- polar orthorhombic O₂Zr, silicon interstitial defect: r2SCAN silicon Bader net charge at a total defect charge of +4 3.32 e, silicon Bader net charge at a total defect charge of +2 2.26 e, silicon Bader net charge at a total defect charge of 0 1.04 e
- α-CaF₂, silicon dopant on a fluorine site: r2SCAN silicon Bader net charge at a total defect charge of -2 -1.80 e, silicon Bader net charge at a total defect charge of -3 -2.41 e
- cristobalite-like GeSe₂ (space group I4̄2d, #122), silicon interstitial defect: r2SCAN+rVV10 (remark: this charge state isn't settled) silicon Bader net charge at a total defect charge of +4 1.92 e